First-principles data

compound & symmetry & theory & result \\
\hline
Ti$_4$MoIr$_5$ & P4/mmm & DFT-r2SCAN & calculated VBM–CBM gap 0.00 eV \\
Sr$_2$PdHfO$_6$ & P2$_1$/c & DFT-r2SCAN & formation energy per atom -2.65 eV/atom \\